Calculated properties

| Formula | Symmetry | System | lab value | Functional | Electron affinity (EA) [eV] |
|---|---|---|---|---|---|
| Mg$_{2}$STe (010) | Cm | 10.8 Å thin film | - | GGA-PBE | 3.30 |
| MgZnO$_{2}$ (11$\bar{2}$0) | P3m1 | 9.8 Å thin film | - | GGA-PBE | 3.59 |
| alpha-SnO | P4/nmm | sheet, 4 layers | SnO (P4/nmm): electron affinity 3.8 eV (printed film about 4 nm thick, UPS) | rev-vdW-DF2 | 3.95 |
| MgSiO$_{3}$ (100) | C2/m | 18.9 Å thin film | - | GGA-PBE | 3.31 |
| Bi3SbSe3Te3 | Pm | sheet, 1 layer | - | PBE+D3(BJ) | 4.72 |
| GaAlSb2 | R3m | (11-20) surface, 11.0 Å film | - | PBEsol+D3 | 4.00 |
| NaLiH4N2 | Fdd2 | (010) surface, 6.3 Å film | - | PBEsol+D3(BJ) | 1.63 |
| InGa$_{2}$AsSb$_{2}$ (11$\bar{2}$0) | P3m1 | 4.3 Å thin film | - | GGA-PBEsol | 3.82 |
| Cs2S3 | Cmc21 | (100) surface, 7.8 Å film | - | vdW-DF-C09 | 2.00 |
| β-Zr$_{2}$N$_{2}$S (11$\bar{2}$0) | - | 7.1 Å thin film | - | r²SCAN | 3.86 |
| Al$_{3}$P$_{2}$As (010) | Imm2 | 5.9 Å thin film | - | GGA-PBE | 5.12 |
| HfSiO$_{4}$ (010) | Cmmm | 9.8 Å thin film | - | GGA-PBE | 6.00 |
| Al$_{2}$CS (11$\bar{2}$0) | R3m | 8.7 Å thin film | - | GGA-PBE | 3.97 |
| CaHF (110) | F$\bar{4}$3m | 11.6 Å thin film | - | HSE06@PBE | 0.78 |
| zinc-blende SiGe (110) | F$\bar{4}$3m | 3.9 Å layer with hydrogen surface passivation | - | HSE06@PBE | 2.53 |
| GaAlAs$_{2}$ (010) | Cm | 4.0 Å thin film | - | DFT-LDA | 3.83 |